DFT results

hexagonal RuCo2Ni (P-6m2, #187) by PET-OMat-S (machine-learned potential) → arithmetic mean of the Voigt and Reuss shear moduli 100.9 GPa, Hill-averaged Young's modulus 258.4 GPa, single-crystal elastic constant C11 347.0 GPa, single-crystal elastic constant C12 135.7 GPa, single-crystal elastic constant C13 114.4 GPa, single-crystal elastic constant C33 340.1 GPa
B32 NaIn by MS2 → mean density of states in a window of roughly ±0.2 eV centred on EF 0.245 states/eV per atom, mean magnitude of the group velocity on the Fermi surface 7.452 10⁵ m/s